Relaxed structures from a DFT study of these cases:
- tricarbonyl(trimethylenemethane)ruthenium adsorbed on a full inhibitor layer of butanoic acid (bound by nPrCOOH → C4H7O2* + ½ H2; 6.3 per nm²) on bare Ru(0001)
- the reaction [C4H7O2]* + Ru(tmm)(CO)3 → [C4H7O2]Ru(tmm)(CO)2* + CO (Ru(tmm)(CO)3 = tricarbonyl(trimethylenemethane)ruthenium) at a full inhibitor layer of butanoic acid (bound by nPrCOOH → C4H7O2* + ½ H2; 6.3 per nm²) on bare Ru(0001)
- the reaction Ru(tmm)(CO)3 → Ru(tmm)(CO)2* + CO* (Ru(tmm)(CO)3 = tricarbonyl(trimethylenemethane)ruthenium) at a full inhibitor layer of butanoic acid (bound by nPrCOOH → C4H7O2* + ½ H2; 6.3 per nm²) on bare Ru(0001)
- the reaction Ru(tmm)(CO)3 → C7H5O3Ru* + H* (by C-H scission; Ru(tmm)(CO)3 = tricarbonyl(trimethylenemethane)ruthenium) at a full inhibitor layer of butanoic acid (bound by nPrCOOH → C4H7O2* + ½ H2; 6.3 per nm²) on bare Ru(0001)
- tricarbonyl(trimethylenemethane)ruthenium adsorbed on a full inhibitor layer of butanoic acid (bound by nPrCOOH → C4H7O2* + ½ H2; 6.3 per nm²), less one molecule per cell, on bare Ru(0001)
- the reaction Ru(tmm)(CO)3 → C7H5O3Ru* + H* (by C-H scission; Ru(tmm)(CO)3 = tricarbonyl(trimethylenemethane)ruthenium) at a full inhibitor layer of butanoic acid (bound by nPrCOOH → C4H7O2* + ½ H2; 6.3 per nm²), less one molecule per cell, on bare Ru(0001)
- the reaction [C4H7O2]* + Ru(tmm)(CO)3 → [C4H7O2]Ru(tmm)(CO)2* + CO (Ru(tmm)(CO)3 = tricarbonyl(trimethylenemethane)ruthenium) at a full inhibitor layer of butanoic acid (bound by nPrCOOH → C4H7O2* + ½ H2; 6.3 per nm²), less one molecule per cell, on bare Ru(0001)

They can include metastable forms and reference structures, such as a clean host or a free molecule. Learned potentials proposed many of the starting structures, and made any amorphous part.

A slab (C47H76O23Ru101), relaxed in r2SCAN+rVV10 with the first 50 atoms held:
247
Lattice="13.485 0 0 -6.7425 11.6784 0 0 0 32.5" pbc="T T F"
Ru 0 1.557 6
Ru 2.697 1.557 6
Ru 5.394 1.557 6
Ru 8.091 1.557 6
Ru 10.788 1.557 6
Ru -1.349 3.893 6
Ru 1.348 3.893 6
Ru 4.045 3.893 6
Ru 6.742 3.893 6
Ru 9.439 3.893 6
Ru -2.697 6.229 6
Ru 0 6.229 6
Ru 2.697 6.229 6
Ru 5.394 6.229 6
Ru 8.091 6.229 6
Ru -4.046 8.564 6
Ru -1.349 8.564 6
Ru 1.348 8.564 6
Ru 4.045 8.564 6
Ru 6.742 8.564 6
Ru -5.394 10.9 6
Ru -2.697 10.9 6
Ru 0 10.9 6
Ru 2.697 10.9 6
Ru 5.394 10.9 6
Ru 1.348 0.779 8.126
Ru 4.045 0.779 8.126
Ru 6.742 0.779 8.126
Ru 9.439 0.779 8.126
Ru 12.136 0.779 8.126
Ru 0 3.114 8.126
Ru 2.697 3.114 8.126
Ru 5.394 3.114 8.126
Ru 8.091 3.114 8.126
Ru 10.788 3.114 8.126
Ru -1.349 5.45 8.126
Ru 1.348 5.45 8.126
Ru 4.045 5.45 8.126
Ru 6.742 5.45 8.126
Ru 9.439 5.45 8.126
Ru -2.697 7.786 8.126
Ru 0 7.786 8.126
Ru 2.697 7.786 8.126
Ru 5.394 7.786 8.126
Ru 8.091 7.786 8.126
Ru -4.046 10.121 8.126
Ru -1.349 10.121 8.126
Ru 1.348 10.121 8.126
Ru 4.045 10.121 8.126
Ru 6.742 10.121 8.126
Ru 0.007 1.558 10.258
Ru 2.693 1.56 10.252
Ru 5.402 1.555 10.258
Ru 8.086 1.555 10.264
Ru 10.786 1.557 10.251
Ru -1.341 3.89 10.257
Ru 1.344 3.89 10.264
Ru 4.044 3.893 10.252
Ru 6.75 3.893 10.259
Ru 9.435 3.895 10.253
Ru -2.699 6.228 10.251
Ru 0.007 6.229 10.258
Ru 2.693 6.231 10.253
Ru 5.402 6.226 10.258
Ru 8.086 6.225 10.264
Ru -4.05 8.567 10.252
Ru -1.341 8.562 10.258
Ru 1.344 8.561 10.264
Ru 4.044 8.564 10.252
Ru 6.75 8.564 10.258
Ru -5.398 10.897 10.264
Ru -2.699 10.9 10.252
Ru 0.007 10.901 10.258
Ru 2.693 10.903 10.252
Ru 5.402 10.897 10.257
Ru 1.351 0.76 12.304
Ru 4.042 0.775 12.258
Ru 6.75 0.795 12.32
Ru 9.464 0.765 12.295
Ru 12.109 0.795 12.288
Ru 0.006 3.13 12.32
Ru 2.722 3.101 12.297
Ru 5.367 3.131 12.29
Ru 8.094 3.097 12.307
Ru 10.785 3.111 12.258
Ru 1.351 5.432 12.305
Ru 4.042 5.447 12.259
Ru 9.464 5.437 12.295
Ru -1.376 5.467 12.288
Ru 6.749 5.465 12.32
Ru -2.7 7.783 12.258
Ru 0.007 7.801 12.32
Ru 2.722 7.772 12.296
Ru 5.367 7.802 12.289
Ru 8.093 7.767 12.305
Ru -4.021 10.108 12.296
Ru -1.376 10.139 12.289
Ru 1.351 10.103 12.304
Ru 4.042 10.118 12.258
Ru 6.749 10.136 12.319
O 1.278 0.584 14.363
O 9.679 0.636 14.374
O 11.903 0.927 14.366
O 6.824 1.022 14.398
O 8.021 2.927 14.372
O 2.937 2.978 14.378
O 5.161 3.27 14.369
O 0.079 3.358 14.4
O 1.278 5.262 14.367
O 9.681 5.319 14.375
O -1.58 5.61 14.365
O 6.822 5.69 14.399
O 2.938 7.65 14.378
O 8.02 7.595 14.366
O 5.162 7.941 14.368
O 0.08 8.026 14.399
O 1.279 9.929 14.363
O -3.804 9.986 14.376
O -1.581 10.281 14.368
O 6.823 10.358 14.398
C 10.787 0.822 14.947
C -2.696 5.505 14.948
C 7.394 2.001 14.96
C 4.046 3.162 14.952
C 0.65 4.339 14.958
C 7.393 6.671 14.957
C 4.047 7.834 14.951
C 0.652 9.007 14.956
C -2.696 10.172 14.951
C -6.092 11.339 14.955
H 4.857 0.659 16.217
H 9.889 2.982 16.194
H 11.631 2.986 16.196
H 3.123 5.296 16.249
H 4.864 5.324 16.217
H -1.871 7.671 16.191
H 4.867 9.996 16.2
H 3.117 0.626 16.26
H -3.611 7.648 16.251
H 3.128 9.972 16.263
C 10.771 1.045 16.427
C 4.031 3.37 16.435
C -2.707 5.721 16.429
C 4.034 8.044 16.434
C -2.712 10.38 16.434
H -0.149 1.74 16.523
C 7.343 2.064 16.467
C 0.602 4.413 16.465
C 7.347 6.745 16.465
C 0.606 9.088 16.463
H -0.146 11.082 16.54
C -6.143 11.422 16.461
H 6.622 4.072 16.564
H -0.137 6.414 16.561
H 6.602 8.743 16.568
C 4.006 0.199 16.726
H 1.561 1.64 16.682
C 10.76 2.549 16.69
C 4.008 4.869 16.723
H 1.573 6.302 16.727
C -2.72 7.22 16.712
H 8.314 8.637 16.707
C 4.02 9.543 16.721
H 1.566 10.985 16.679
H 6.454 1.529 16.803
H 8.186 1.478 16.844
H 1.448 3.832 16.844
H -0.285 3.882 16.812
H 8.326 3.939 16.799
H 6.458 6.216 16.811
H 8.192 6.163 16.843
H 1.453 8.512 16.845
H -0.281 8.559 16.814
H -5.297 10.848 16.848
H 6.454 10.894 16.81
H 9.886 0.578 16.857
H 11.648 0.593 16.884
H 3.149 2.892 16.859
H 4.912 2.917 16.882
H 9.893 5.25 16.856
H -1.828 5.264 16.876
H 3.15 7.571 16.859
H 4.913 7.587 16.883
H -3.594 9.9 16.855
H -1.831 9.927 16.882
C 0.637 1.159 17.004
C 0.645 5.819 17.032
C 7.393 8.152 17.029
C 0.647 10.502 17.01
C 7.381 3.462 17.055
C 4.039 0.464 18.225
C 10.753 2.833 18.183
C 4.032 5.142 18.221
C -2.673 7.493 18.209
C 4.071 9.817 18.218
H 10.615 3.891 18.408
C 0.51 1.193 18.519
H 3.782 1.495 18.471
C 0.509 5.813 18.547
H 3.76 6.171 18.46
C 7.281 8.152 18.546
H -2.922 8.526 18.452
C 0.537 10.527 18.526
H 3.818 10.849 18.462
H 5.027 0.257 18.638
H 11.686 2.51 18.648
C 7.184 3.436 18.564
H 5.021 4.953 18.638
H -1.681 7.286 18.613
H 5.063 9.611 18.621
H 9.941 2.285 18.665
H 3.33 4.487 18.743
H -3.379 6.851 18.74
H -3.414 11.494 18.746
H 6.212 3.008 18.83
H 3.366 9.174 18.752
H -0.437 0.754 18.85
H 0.556 2.216 18.901
H -0.45 5.387 18.858
H 6.329 7.722 18.874
H -0.404 10.081 18.863
H 0.582 11.548 18.916
H 1.311 0.626 18.998
H 7.24 4.438 18.994
H 1.291 5.211 19.015
H 0.576 6.823 18.962
H 8.075 7.558 19.003
H 7.347 9.164 18.954
H 1.347 9.965 18.994
H 7.946 2.825 19.055
O 9.262 5.228 20.645
O 9.722 0.56 20.773
O -0.062 3.36 21.229
C 9.765 4.389 21.24
C 10.057 1.507 21.323
C -1.134 3.232 21.609
Ru 10.588 3.048 22.328
H 8.494 1.953 23.936
C 8.97 2.924 23.874
H 8.307 3.781 23.883
C 10.905 4.344 24.127
H 10.285 5.232 24.143
C 11.152 1.945 24.197
H 10.726 0.952 24.266
C 10.296 3.075 24.386
H -1.539 4.485 24.388
H 12.199 2.033 24.46

A slab (C47H76O23Ru101), relaxed in r2SCAN+rVV10 with the first 50 atoms held:
247
Lattice="13.485 0 0 -6.7425 11.6784 0 0 0 32.5" pbc="T T F"
Ru 0 1.557 6
Ru 2.697 1.557 6
Ru 5.394 1.557 6
Ru 8.091 1.557 6
Ru 10.788 1.557 6
Ru -1.349 3.893 6
Ru 1.348 3.893 6
Ru 4.045 3.893 6
Ru 6.742 3.893 6
Ru 9.439 3.893 6
Ru -2.697 6.229 6
Ru 0 6.229 6
Ru 2.697 6.229 6
Ru 5.394 6.229 6
Ru 8.091 6.229 6
Ru -4.046 8.564 6
Ru -1.349 8.564 6
Ru 1.348 8.564 6
Ru 4.045 8.564 6
Ru 6.742 8.564 6
Ru -5.394 10.9 6
Ru -2.697 10.9 6
Ru 0 10.9 6
Ru 2.697 10.9 6
Ru 5.394 10.9 6
Ru 1.348 0.779 8.126
Ru 4.045 0.779 8.126
Ru 6.742 0.779 8.126
Ru 9.439 0.779 8.126
Ru 12.136 0.779 8.126
Ru 0 3.114 8.126
Ru 2.697 3.114 8.126
Ru 5.394 3.114 8.126
Ru 8.091 3.114 8.126
Ru 10.788 3.114 8.126
Ru -1.349 5.45 8.126
Ru 1.348 5.45 8.126
Ru 4.045 5.45 8.126
Ru 6.742 5.45 8.126
Ru 9.439 5.45 8.126
Ru -2.697 7.786 8.126
Ru 0 7.786 8.126
Ru 2.697 7.786 8.126
Ru 5.394 7.786 8.126
Ru 8.091 7.786 8.126
Ru -4.046 10.121 8.126
Ru -1.349 10.121 8.126
Ru 1.348 10.121 8.126
Ru 4.045 10.121 8.126
Ru 6.742 10.121 8.126
Ru 0.007 1.559 10.258
Ru 2.694 1.56 10.253
Ru 5.401 1.555 10.258
Ru 8.086 1.554 10.263
Ru 10.786 1.558 10.252
Ru -1.341 3.89 10.258
Ru 1.344 3.89 10.264
Ru 4.044 3.894 10.253
Ru 6.749 3.894 10.258
Ru 9.436 3.896 10.252
Ru -2.699 6.23 10.252
Ru 0.007 6.23 10.258
Ru 2.694 6.232 10.252
Ru 5.401 6.226 10.258
Ru 8.087 6.226 10.263
Ru -4.049 8.568 10.253
Ru -1.341 8.562 10.258
Ru 1.344 8.561 10.263
Ru 4.044 8.565 10.252
Ru 6.749 8.566 10.258
Ru -5.398 10.897 10.264
Ru -2.699 10.901 10.253
Ru 0.007 10.901 10.257
Ru 2.694 10.903 10.252
Ru 5.401 10.897 10.258
Ru 1.35 0.762 12.304
Ru 4.042 0.776 12.26
Ru 6.749 0.794 12.318
Ru 9.463 0.765 12.295
Ru 12.11 0.796 12.288
Ru 0.006 3.13 12.32
Ru 2.721 3.101 12.298
Ru 5.367 3.132 12.289
Ru 8.093 3.097 12.303
Ru 10.785 3.112 12.259
Ru 1.35 5.433 12.303
Ru 4.042 5.447 12.259
Ru 9.464 5.437 12.297
Ru -1.376 5.468 12.289
Ru 6.749 5.465 12.319
Ru -2.701 7.783 12.259
Ru 0.006 7.801 12.319
Ru 2.721 7.772 12.297
Ru 5.367 7.803 12.289
Ru 8.093 7.769 12.303
Ru -4.021 10.108 12.298
Ru -1.376 10.139 12.29
Ru 1.35 10.104 12.302
Ru 4.042 10.119 12.259
Ru 6.749 10.137 12.319
O 1.279 0.59 14.363
O 9.679 0.637 14.377
O 11.903 0.929 14.366
O 6.824 1.021 14.396
O 8.024 2.924 14.361
O 2.938 2.981 14.382
O 5.162 3.27 14.369
O 0.079 3.358 14.4
O 1.279 5.261 14.361
O 9.681 5.319 14.38
O -1.581 5.611 14.367
O 6.823 5.692 14.398
O 2.937 7.648 14.381
O 8.021 7.597 14.362
O 5.161 7.94 14.368
O 0.08 8.028 14.4
O 1.281 9.93 14.359
O -3.804 9.988 14.382
O -1.581 10.28 14.37
O 6.824 10.363 14.4
C 10.788 0.82 14.949
C 7.396 2.001 14.953
C 4.048 3.163 14.954
C 0.651 4.339 14.955
C -2.695 5.503 14.952
C 7.395 6.673 14.955
C 4.047 7.83 14.953
C 0.653 9.009 14.954
C -2.695 10.17 14.955
C -6.089 11.344 14.955
H 4.872 0.646 16.209
H 9.889 2.968 16.242
H 11.63 2.976 16.192
H 4.871 5.318 16.202
H -1.868 7.657 16.203
H 4.881 9.981 16.182
H 3.134 0.624 16.299
H 3.133 5.294 16.295
H -3.606 7.636 16.302
H 3.143 9.969 16.298
C 10.78 1.033 16.432
C 4.042 3.365 16.439
C -2.701 5.705 16.436
C 4.043 8.034 16.437
C -2.703 10.371 16.44
C 7.353 2.078 16.459
C 0.612 4.418 16.462
C 7.356 6.748 16.461
C 0.615 9.093 16.46
C -6.132 11.422 16.462
H -0.147 1.738 16.563
H 6.609 4.077 16.559
H -0.147 6.411 16.575
H 6.598 8.741 16.586
H 1.567 10.998 16.629
H -0.149 11.084 16.565
C 4.032 0.189 16.739
H 1.567 1.644 16.682
C 10.774 2.533 16.709
H 8.322 3.969 16.696
C 4.033 4.862 16.735
H 1.568 6.319 16.663
C -2.705 7.2 16.737
H 8.313 8.648 16.671
C 4.046 9.532 16.727
H 6.468 1.547 16.811
H 8.202 1.5 16.835
H 1.462 3.841 16.835
H -0.272 3.888 16.818
H 6.471 6.218 16.814
H 8.204 6.168 16.833
H 1.466 8.518 16.836
H -0.269 8.566 16.82
H -5.283 10.846 16.839
H 6.468 10.891 16.814
H 9.896 0.564 16.865
H 11.66 0.575 16.877
H 3.162 2.889 16.869
H 4.924 2.904 16.878
H -1.821 5.24 16.875
H 9.902 5.232 16.865
H 3.159 7.566 16.869
H 4.922 7.569 16.876
H -3.584 9.896 16.868
H -1.822 9.909 16.88
C 0.653 1.155 17.018
C 7.4 3.486 17.018
C 0.661 5.829 17.016
C 7.407 8.156 17.022
C 0.667 10.509 17.001
C 4.11 0.45 18.237
C 10.812 2.811 18.203
C 4.112 5.129 18.232
C -2.621 7.459 18.235
C 4.146 9.806 18.22
H 10.625 3.858 18.441
C 0.559 1.164 18.536
H 3.882 1.486 18.493
C 7.289 3.481 18.535
C 0.591 5.837 18.535
H 3.852 6.159 18.484
C 7.34 8.155 18.542
H -2.87 8.489 18.493
C 0.619 10.539 18.521
H 3.923 10.846 18.463
H 5.103 0.225 18.625
H 11.782 2.541 18.626
H 5.115 4.936 18.612
H -1.618 7.254 18.611
H 5.145 9.583 18.595
H 10.054 2.219 18.722
H 3.428 4.474 18.778
H -3.308 6.807 18.781
H 3.445 9.179 18.778
H -3.34 11.494 18.777
H -0.376 0.706 18.877
H 0.6 2.18 18.937
H 6.333 3.063 18.862
H -0.344 5.394 18.893
H 0.654 6.852 18.938
H 6.404 7.713 18.898
H -0.309 10.099 18.9
H 0.681 11.561 18.905
H 1.375 0.597 18.987
H 8.074 2.867 18.982
H 7.38 4.487 18.954
H 1.408 5.259 18.971
H 8.155 7.57 18.973
H 7.407 9.167 18.951
H 1.445 9.968 18.951
H 10.902 0.922 20.512
H 2.77 11.398 20.584
O 9.692 4.487 20.965
C 10.124 0.449 21.1
O 6.216 1.363 21.109
C 9.394 3.508 21.478
C 7.238 1.587 21.572
Ru 8.949 1.878 22.377
C 10.318 0.314 22.51
H 11.798 1.897 22.583
H 1.815 10.751 22.762
C 11.007 1.402 23.131
C 2.445 11.497 23.231
C 8.299 2.707 23.971
H 11.093 1.417 24.211
H 2.485 11.475 24.313
O 7.93 3.175 24.947

A slab (C43H69O21Ru101), relaxed in r2SCAN+rVV10 with the first 50 atoms held:
234
Lattice="13.485 0 0 -6.7425 11.6784 0 0 0 32.5" pbc="T T F"
Ru 0 1.557 6
Ru 2.697 1.557 6
Ru 5.394 1.557 6
Ru 8.091 1.557 6
Ru 10.788 1.557 6
Ru -1.349 3.893 6
Ru 1.348 3.893 6
Ru 4.045 3.893 6
Ru 6.742 3.893 6
Ru 9.439 3.893 6
Ru -2.697 6.229 6
Ru 0 6.229 6
Ru 2.697 6.229 6
Ru 5.394 6.229 6
Ru 8.091 6.229 6
Ru -4.046 8.564 6
Ru -1.349 8.564 6
Ru 1.348 8.564 6
Ru 4.045 8.564 6
Ru 6.742 8.564 6
Ru -5.394 10.9 6
Ru -2.697 10.9 6
Ru 0 10.9 6
Ru 2.697 10.9 6
Ru 5.394 10.9 6
Ru 1.348 0.779 8.126
Ru 4.045 0.779 8.126
Ru 6.742 0.779 8.126
Ru 9.439 0.779 8.126
Ru 12.136 0.779 8.126
Ru 0 3.114 8.126
Ru 2.697 3.114 8.126
Ru 5.394 3.114 8.126
Ru 8.091 3.114 8.126
Ru 10.788 3.114 8.126
Ru -1.349 5.45 8.126
Ru 1.348 5.45 8.126
Ru 4.045 5.45 8.126
Ru 6.742 5.45 8.126
Ru 9.439 5.45 8.126
Ru -2.697 7.786 8.126
Ru 0 7.786 8.126
Ru 2.697 7.786 8.126
Ru 5.394 7.786 8.126
Ru 8.091 7.786 8.126
Ru -4.046 10.121 8.126
Ru -1.349 10.121 8.126
Ru 1.348 10.121 8.126
Ru 4.045 10.121 8.126
Ru 6.742 10.121 8.126
Ru 0.004 1.554 10.242
Ru 8.085 1.555 10.247
Ru 9.439 3.896 10.247
Ru 4.041 8.567 10.244
Ru 5.401 1.55 10.258
Ru 2.695 1.561 10.255
Ru 10.788 1.556 10.251
Ru -1.343 3.889 10.256
Ru 1.348 3.887 10.261
Ru 4.046 3.89 10.255
Ru 6.749 3.892 10.253
Ru -2.698 6.229 10.254
Ru 0.008 6.227 10.258
Ru 2.693 6.23 10.253
Ru 5.4 6.227 10.256
Ru 8.087 6.225 10.262
Ru -4.05 8.567 10.252
Ru -1.341 8.566 10.262
Ru 1.346 8.565 10.272
Ru 6.747 8.568 10.263
Ru -5.401 10.896 10.264
Ru -2.698 10.9 10.259
Ru 0.008 10.898 10.271
Ru 2.693 10.898 10.258
Ru 5.397 10.892 10.257
Ru 1.34 0.769 12.302
Ru 4.045 0.776 12.263
Ru 6.768 0.789 12.326
Ru 9.484 0.769 12.267
Ru 12.082 0.785 12.267
Ru -0.006 3.108 12.308
Ru 2.734 3.103 12.31
Ru 5.387 3.12 12.29
Ru 8.114 3.093 12.292
Ru 10.794 3.071 12.266
Ru 1.346 5.425 12.307
Ru 4.045 5.448 12.256
Ru 9.467 5.436 12.298
Ru -1.375 5.46 12.29
Ru 6.752 5.462 12.312
Ru -2.701 7.785 12.261
Ru 0.002 7.797 12.315
Ru 2.721 7.77 12.304
Ru 5.361 7.808 12.295
Ru 8.09 7.768 12.301
Ru -4.033 10.111 12.297
Ru -1.385 10.142 12.312
Ru 1.355 10.109 12.337
Ru 4.038 10.164 12.277
Ru 6.729 10.151 12.325
O 8.217 2.865 14.347
O 1.214 0.653 14.364
O 7.027 0.955 14.406
O 3.01 3.08 14.408
O 5.245 3.249 14.363
O 0.094 3.292 14.359
O 1.251 5.222 14.369
O 9.68 5.345 14.383
O -1.573 5.542 14.368
O 6.843 5.669 14.382
O 2.93 7.615 14.386
O 8.006 7.597 14.353
O 5.154 7.898 14.38
O 0.045 7.992 14.38
O 1.237 9.9 14.424
O -3.873 10.049 14.372
O -1.645 10.314 14.41
O 6.69 10.472 14.416
C 7.753 1.847 14.933
C 4.131 3.309 14.95
C 0.669 4.259 14.937
C 7.392 6.662 14.94
C -2.688 5.459 14.957
C 4.038 7.801 14.963
C 0.609 8.955 14.977
C -2.778 10.253 14.968
C -6.218 11.454 14.963
H -0.691 1.849 15.995
H 3.231 0.874 16.142
H 3.166 9.996 16.064
H 4.908 9.984 16.147
H -1.88 7.582 16.202
H 4.967 0.707 16.316
H 8.87 0.767 16.308
C 0.324 0.012 16.438
H 11.711 0.537 16.405
C 8.19 1.626 16.355
C 4.129 3.763 16.387
C 0.668 4.218 16.441
H 6.217 4.158 16.43
H 3.774 4.804 16.355
C 7.321 6.74 16.442
C 4.015 8.061 16.442
C -2.851 10.526 16.443
H 9.861 2.94 16.547
C -2.674 5.615 16.45
H -3.604 7.547 16.451
H 6.586 8.735 16.54
C 0.528 8.931 16.484
H 8.303 8.638 16.61
C 4.011 9.584 16.625
C 4.009 0.352 16.71
C 12.663 1.004 16.675
H 1.396 3.451 16.726
H 1.887 5.954 16.651
H -0.123 10.954 16.683
H 1.245 0.446 16.835
H 8.319 3.711 16.827
H -0.299 3.828 16.765
H 8.136 6.125 16.842
H 6.4 6.247 16.757
H 0.186 6.255 16.803
C -2.667 7.104 16.791
H 1.348 8.297 16.834
H -0.381 8.397 16.755
H -3.804 10.157 16.825
H 7.332 1.285 16.938
H 3.361 3.209 16.931
H -1.779 5.141 16.855
H 9.938 5.132 16.883
H 3.127 7.613 16.886
H 4.891 7.626 16.921
C 8.885 2.796 17.021
C 7.398 8.158 16.983
H -2.043 9.999 16.953
H 1.558 10.717 17.045
H 6.873 10.749 16.954
C 5.475 3.695 17.082
C 0.971 5.551 17.09
H 5.772 2.649 17.187
C 0.574 10.276 17.177
C -0.846 1.477 18.122
C 3.941 9.989 18.087
C 3.883 0.642 18.2
H 3.842 11.071 18.198
H 11.842 2.203 18.293
C -2.462 7.327 18.282
H 3.949 1.709 18.417
H 0.102 1.954 18.388
C 5.444 4.364 18.448
H 5.103 5.399 18.372
C 9.039 2.568 18.518
C 7.343 8.196 18.502
H 2.925 0.281 18.587
C 1.089 5.46 18.603
H -1.454 7.036 18.59
H -2.611 8.371 18.565
H 3.079 9.53 18.576
H 4.836 9.674 18.63
H 9.586 1.645 18.727
C 0.272 10.151 18.663
H 4.674 0.141 18.763
H 12.486 0.644 18.814
H -0.738 9.776 18.842
H 6.433 4.374 18.911
H 1.931 4.825 18.896
H -3.166 6.726 18.865
H 8.172 7.634 18.94
H 6.416 7.755 18.88
H 7.403 9.22 18.881
H 8.061 2.48 18.999
H 9.576 3.389 19.001
H 1.247 6.446 19.048
H 4.76 3.853 19.132
H 0.183 5.037 19.051
H 0.959 9.445 19.138
H 0.377 11.109 19.177
O 3.978 7.089 19.919
C 3.378 7.63 20.73
O 2.618 11.347 21.065
O -0.41 7.811 21.264
C 2.532 10.27 21.441
C 0.662 8.079 21.562
Ru 2.436 8.493 22.149
H 4.997 8.008 23.321
H 3.408 6.123 23.412
C 2.621 6.831 23.641
C 4.175 8.675 23.551
H 4.444 9.697 23.785
H 1.673 6.407 23.947
C 2.983 8.129 24.122
C 1.897 9.05 24.253
H 2.115 10.08 24.504
H 0.933 8.676 24.572
